Simulation summary

a free-standing (010) film of 6 cation layers cut from antipolar orthorhombic (Pbca) ZrO2, indexed on a 10.1 × 5.3 × 5.1 Å cell, with 2 × (O replaced by NH) on each face per 51 Å² cell / r2SCAN on r2SCAN+rVV10 geometries (remark: not checked against measurements) / γ_surf (mean of both faces, relative to the crystal and free NH3 and H2O at 0 K) 2.40 J/m^2 / ΔE vs. bulk m-phase (P21/c) and free NH3 and H2O at 0 K 680.1 meV per cation / E(parent bulk) − E(monoclinic P21/c bulk) 39.8 meV per cation / E_sub per O replaced by NH (referenced to the clean slab, NH3 consumed, H2O formed, negative if favored) 1.093 eV
free-standing (001) slab of polar orthorhombic (Pca21) Hf0.5Zr0.5O2 with 4 cation layers, polar c axis, layer-by-layer Hf/Zr ordering, OH⁻ and H⁺ adsorbed on the positive and negative faces respectively, each at 1 per 26 Å² / LDA on r2SCAN+rVV10 geometries (remark: not checked against measurements) / γ_surf (mean of both faces, relative to the crystal and free H2O at 0 K) 1.28 J/m^2 / E_rel w.r.t. monoclinic P21/c bulk and H2O(g) at 0 K 573.8 meV per cation / E(parent bulk) − E(monoclinic P21/c bulk) 43.9 meV per cation
free-standing (010) slab of polar orthorhombic (Pca21) HfO2 with 4 cation layers, polar axis [001], no adsorbates / HSE06 on r2SCAN+rVV10 geometries (remark: not checked against measurements; it may have no barrier to the lower form; only metastable) / γ_surf (mean of both faces) 1.91 J/m^2 / E − E(bulk monoclinic P21/c) 857.5 meV per cation / magnitude of the vacuum potential step across the slab 0.00 eV
unsupported orthorhombic TiO2(100) film (α-PbO2 type, Pbcn, 8 cation layers), clean slab, indexed to a 4.5 × 5.5 × 4.9 Å bulk cell / LDA on r2SCAN+rVV10 geometries (remark: not checked against measurements) / γ_surf (mean of both faces) 1.51 J/m^2 / magnitude of the vacuum potential step across the slab 0.01 eV